Calculated properties

DD-PBE0 on HSE06 geometries predicts that the Fe-Al pair (Fe_{i}–Al_{Si}) in diamond cubic elemental silicon [Fd-3m] (charge +1, spin 2, about Cs symmetry, nucleus: Si with 4 Si at 2.34 to 2.36 Å, 4.81 Å from the atom with the most spin, mean of 2 alike) (remark: the isotropic part lacks core polarization) has an A_iso(²⁹Si) of -2.75 MHz and a ²⁹Si anisotropic hyperfine parameter b (with A∥ = a + 2b) of -1.46 MHz.